Calculated properties

r2SCAN+rVV10 predicts that the band of the bend of OH bonded to two Hf (the higher in wavenumber of 2 such; 2 modes per cell) at the reacting site after the step O-H* + MoOCl4 → O-MoOCl3* + HCl on hydroxylated monoclinic HfO2(-111), with 2.3 terminal OH and 2.3 bridging OH per nm² (1.3 nm² cell) (remark: such values missed their lab check in r2SCAN+rVV10; other bonds also changed, which the equation doesn't show; the product may have lower forms) has a lowest harmonic frequency in the band of 967 cm^-1 and a maximum harmonic wavenumber among the band's modes of 984 cm^-1.
r2SCAN meta-GGA predicts that a Ga atom (bonded to 4 O; 3.77 Å from the defect) at interstitial H (charge -1; as H on metal; nearest metals Ga at 1.5 Å, Ga at 2.5 Å, Ga at 3.0 Å, Ga at 3.1 Å and Ga at 3.3 Å) in a-InGaO (In:Ga = 1:2) (remark: not checked against measurements; a learned potential made the glass; usually not the lowest form at this charge; without the cell's charged background, about 0.2 eV higher per unit of positive charge; with the core hole its sign may differ) has a Ga 1s binding energy shift in the initial-state approximation, relative to the Ga mean in the pristine film of 0.04 eV and an initial-state contribution to the Ga 1s binding energy shift, referenced to the same atom with no defect present of -0.36 eV.
r2SCAN-D4//ωB97X-D3(BJ) gives the gas-phase protolysis SiCl(CH3)3 + CH3C(O)OH → SiCl(CH3)2(OC(CH3)(O)) + CH4 (remark: the same calculation in ωB97M-V missed its lab check on activation energies) an enthalpy of the singlet transition state relative to the separated reactants at 298 K of 127.0 kJ mol⁻¹.
r2SCAN meta-GGA gives diffusion of F along the (112̄2)[11̄00] symmetric tilt GB in hcp Ru (remark: this method missed its lab check) a relative energy of substitutional F, referenced to the most stable F state there of 0.00 eV and an energy of F in the interstitial position above its ground-state configuration there of 1.08 eV.
TASK on r2SCAN geometries predicts that In-site-doped In₂O₃ (Ia-3) with [Mo]/([Mo] + [In]) = 3.12% (9.5×10²⁰ cm⁻³) (neutral dopant in a periodic supercell, site coordinated by 6 O, undoped r2SCAN lattice parameters, site symmetry -3, without SOC) (remark: not checked against measurements; another form is close in energy, and other methods may prefer it) has an electron–dopant scattering potential (rms matrix element × cell volume) for states 0.62 Å⁻¹ apart and 1.21 eV from the band edge of 65 eV Å³.
ωB97X-D3(BJ) predicts that the gas-phase formation of MoH₂Cl₂ and HCl from MoHCl₃ and H₂ by protonolysis has a standard entropy of activation at 298 K (p° = 1 bar) on the triplet surface with respect to infinitely separated reactants of -108.5 J/(mol K) and a ΔZPVE from separated reactants to the transition state on the triplet PES of 7.8 kJ mol⁻¹.
r2SCAN meta-GGA predicts that an O atom (neighbours Ga at 1.82 Å (which has 3 O), Ga at 1.88 Å (4 O), Ga at 2.00 Å (5 O); 1.69 Å from the defect) at an O vacancy holding one H (charge 0; as H on metal; the missing O was bonded to 3 Ga; nearest metals Ga at 1.9 Å, Ga at 1.9 Å, Ga at 2.5 Å, Ga at 3.3 Å and Ga at 3.5 Å) in amorphous In-Ga oxide (In:Ga = 1:5) (remark: not checked against measurements; a learned potential made the glass; this form is never the stable one in HSE06) has a contact hyperfine parameter for O-17 of -72.0 MHz, an oxygen-17 principal hyperfine parameter A of smallest magnitude of -55.0 MHz, a principal ¹⁷O hyperfine coupling constant of intermediate magnitude of -56.0 MHz and a principal ¹⁷O hyperfine coupling constant of largest magnitude of -105 MHz.
harmonic transition-state theory on optB88-vdW//rev-vdW-DF2 predicts that the SiH₃N(CH₃)₂* → SiH₂N(CH₃)₂* + H* step on Si-terminated NiSi₂(111) at a PF₃ precoverage of 1.7 nm⁻² (periodic surface cell of 1.15 square nanometres) (remark: the same calculation in rev-vdW-DF2 missed its lab check on clean surfaces' barriers; the barrier may be too high, as the path starts above the reactants' lowest state; the saddle has no imaginary mode on a rigid slab; any barrier to entering the layer is left out; may be too fast, as any rise to the separated fragments isn't counted) has a log10 of the reactive uptake coefficient at 300 °C, excluding site blocking by the layer of -0.1.
HSE06 hybrid DFT gives Zn on Al's site next to interstitial H in wurtzite AlN (P63mc) (charge -1, spin 1/2, about Cs symmetry, nucleus: N with 4 Al at 1.87 to 1.92 Å and 1 H at 2.14 Å, 2.14 Å from the atom with the most spin) (remark: this charge is never the stable one) a PAW-sphere p spin population of the atom of 0.037 electrons.
optB86b-vdW gives a stack of two antiparallel HfS₂ monolayers slipping from the AbC AcB to the AbC BaC stacking sequence (P⊥ = 4 GPa, sites bottom → top, anions uppercase) (remark: not checked against measurements; this method probably binds layers somewhat too strongly) an E_barrier for interlayer sliding of 33.00 meV per unit cell and a barrier height per unit area along the sliding path of 2.920 meV/Å^2.
GGA-PBEsol predicts that ZrO₂ (polar orthorhombic, No. 29) doped with Sc and W on 12.5% and 6.25% of the cation sites respectively (fully relaxed (zero stress), one Zr₂₆Sc₄W₂O₆₄ SQS realization, single ferroelectric domain, Voigt axes 1 ∥ long lattice vector and 3 ∥ P counted from fluorite) (remark: not checked against measurements) has an elastic tensor component C44 of 78 GPa, an elastic tensor component C55 of 73 GPa and an elastic tensor component C66 of 108 GPa.
LAK ΔSCF on r2SCAN geometries predicts that an O atom (neighbours Zn at 1.93 Å (which has 4 O), Zn at 2.07 Å (3 O), In at 2.16 Å (6 O), In at 2.41 Å (6 O); 3.54 Å from the defect) at an O vacancy (charge 0; the missing O was bonded to 1 In and 2 Zn; nearest metals Zn at 1.7 Å, In at 1.8 Å, Zn at 2.4 Å, In at 3.5 Å and In at 3.5 Å) in a-InZnO (In:Zn = 2:1) (remark: not checked against measurements; a learned potential made the glass; includes a lasting rearrangement of the glass) has an O 1s BE shift vs. mean O BE of the defect-free film of -0.05 eV.